formula & space group & functional & volume per atom [Å³/atom] \\
\hline
Al₂Sn & Fm3̄m & r2SCAN+D3(BJ)-ATM & 24.1 \\